DFT results

rev-vdW-DF2 predicts that CoCp(CO)2 adsorbed on Si-terminated CoSi2(111) precovered with 6.1 I per nm² (cell cross-section 1.49 nm^2) (remark: the search may have missed a lower arrangement of the layer) has a largest Co-C bond length inside the adsorbate of 2.11 Å, a length of the longest C-C bond within the adsorbed species of 1.45 Å and a C–O bond length in the adsorbate of 1.16 Å.